First-principles data

Calculations on gaseous ZrI4 (name: zirconium tetraiodide) with CCSD(T)//ωB97X-D3(BJ) yield a VIE of 9.42 eV.
With r2SCAN-D4//ωB97X-D3(BJ), we obtain for gaseous SnCl2(OH)2 (name: dichlorodihydroxotin) (remark: not checked against measurements) a VIE of 10.99 eV, an IE_ad of 10.53 eV, a vertical EA of 0.74 eV, an adiabatic electron affinity (AEA) of 2.13 eV and an anion vertical detachment energy of 3.44 eV.
With B2GP-PLYP-D3(BJ)//ωB97X-D3(BJ), we obtain for gaseous SiCl3(StBu) (name: (tert-butanethiolato)trichlorosilane) (remark: not checked against measurements) a VIE of 9.38 eV, an IE_ad of 8.96 eV, an AEA to a weakly bound anionic complex of fragments of 1.08 eV and a vertical detachment energy of the anion (weakly bound fragments) of 3.63 eV.
Calculations on gaseous Mg(OH)2 (name: dihydroxomagnesium) with ωB97M-V//ωB97X-D3(BJ) (remark: not checked against measurements) yield a VIE of 10.70 eV, an IE_ad of 10.37 eV, an adiabatic electron affinity (AEA) of 0.20 eV and an anion vertical detachment energy of 0.73 eV.
With r2SCAN-D4//ωB97X-D3(BJ), we obtain for gaseous MgCpH (name: (cyclopentadienyl)hydridomagnesium) (remark: not checked against measurements) a VIE of 8.92 eV and an IE_ad of 8.46 eV.
Calculations on gaseous TaMe2 (name: dimethyltantalum) with r2SCAN-D4//ωB97X-D3(BJ) (remark: not checked against measurements) yield a VIE of 6.66 eV, an IE_ad of 6.51 eV and a vertical EA of 0.25 eV.
With ωB97M-V//ωB97X-D3(BJ), we obtain for gaseous FSO3H (name: fluorosulfonic acid) a VIE of 12.87 eV and an IE_ad of 12.08 eV.
With PBE0-D3(BJ)//ωB97X-D3(BJ), we obtain for gaseous PCl5 (name: phosphorus pentachloride) a VIE of 10.48 eV.
Calculations on gaseous CdI2 (name: cadmium diiodide) with PBE0-D3(BJ)//ωB97X-D3(BJ) yield a VIE of 9.20 eV.
With B2GP-PLYP-D3(BJ)//ωB97X-D3(BJ), we obtain for gaseous SiCl(NH2)3 (name: triaminochlorosilane) (remark: not checked against measurements) a VIE of 9.49 eV and an IE_ad of 8.94 eV.
With PBE0-D3(BJ)//ωB97X-D3(BJ), we obtain for gaseous SiH2(NHtBu) (name: (tert-butylamido)dihydridosilicon) (remark: not checked against measurements) a VIE of 7.12 eV, an IE_ad of 6.28 eV, a vertical EA of 0.23 eV, an adiabatic electron affinity (AEA) of 0.99 eV and an anion vertical detachment energy of 1.71 eV.
With B2GP-PLYP-D3(BJ)//ωB97X-D3(BJ), we obtain for gaseous HfF4(NHMe2) (name: (dimethylamine)tetrafluorohafnium) (remark: not checked against measurements) a VIE of 11.38 eV and an IP_ad (cation is a complex of weakly interacting fragments) of 9.05 eV.
With ωB97M-V//ωB97X-D3(BJ), we obtain for gaseous IrCp(C2H4)(CO) (name: carbonyl(cyclopentadienyl)(ethylene)iridium) (remark: not checked against measurements) a VIE of 7.59 eV and an IE_ad of 7.16 eV.
With ωB97M-V//ωB97X-D3(BJ), we obtain for gaseous Ni(N2) (name: (dinitrogen)nickel) (remark: not checked against measurements; unsure, as CCSD(T) disagrees) a VIE of 6.91 eV and an IE_ad of 6.62 eV.
With B2GP-PLYP-D3(BJ)//ωB97X-D3(BJ), we obtain for gaseous Cu(CO) (name: carbonylcopper) (remark: not checked against measurements) a VIE of 6.82 eV, an IE_ad of 6.56 eV and a vertical EA of 0.61 eV.
With PBE0-D3(BJ)//ωB97X-D3(BJ), we obtain for gaseous InCl2(OH2) (name: aquadichloroindium) (remark: not checked against measurements) a VIE of 8.59 eV, an IE_ad of 7.29 eV, a vertical EA of 2.18 eV, an adiabatic electron affinity (AEA) of 3.12 eV and an anion vertical detachment energy of 3.84 eV.
Calculations on gaseous Ir(OH)2 (name: dihydroxoiridium) with ωB97M-V//ωB97X-D3(BJ) (remark: not checked against measurements; a ground state's spin is unsure; spin-contaminated) yield a VIE of 9.07 eV, an IE_ad of 8.63 eV, a vertical EA of 1.50 eV and an adiabatic electron affinity (AEA) of 1.88 eV.
With PBE0-D3(BJ)//ωB97X-D3(BJ), we obtain for gaseous HCN (name: hydrogen cyanide) a VIE of 13.65 eV and an IE_ad of 13.39 eV.
With PBE0-D3(BJ)//ωB97X-D3(BJ), we obtain for gaseous BMe(OEt) (name: ethoxo(methyl)boron) (remark: not checked against measurements) a VIE of 7.36 eV, an IE_ad of 5.64 eV, an adiabatic electron affinity (AEA) of 0.00 eV and an anion vertical detachment energy of 0.28 eV.
Calculations on gaseous PS (name: phosphorus monosulfide) with r2SCAN-D4//ωB97X-D3(BJ) (remark: not checked against measurements) yield a VIE of 8.15 eV, an IE_ad of 8.11 eV, a vertical EA of 1.49 eV, an adiabatic electron affinity (AEA) of 1.70 eV and an anion vertical detachment energy of 1.78 eV.
Calculations on gaseous CH3CF=CH2 (name: 2-fluoropropene) with B2GP-PLYP-D3(BJ)//ωB97X-D3(BJ) yield a VIE of 9.86 eV and an IE_ad of 9.46 eV.
With r2SCAN-D4//ωB97X-D3(BJ), we obtain for gaseous BH2(OtBu) (name: (tert-butoxy)borane) (remark: not checked against measurements) a VIE of 9.93 eV and an IE_ad of 9.31 eV.
Calculations on gaseous MoO2I (name: iododioxomolybdenum) with B2GP-PLYP-D3(BJ)//ωB97X-D3(BJ) (remark: not checked against measurements) yield a VIE of 8.80 eV, an IE_ad of 8.66 eV and an adiabatic electron affinity (AEA) of 2.45 eV.
Calculations on gaseous GaMe2(OPh) (name: dimethyl(phenoxo)gallium) with ωB97M-V//ωB97X-D3(BJ) (remark: not checked against measurements) yield a VIE of 8.01 eV, an IE_ad of 7.48 eV, an adiabatic electron affinity (AEA) of 0.40 eV and an anion vertical detachment energy of 1.49 eV.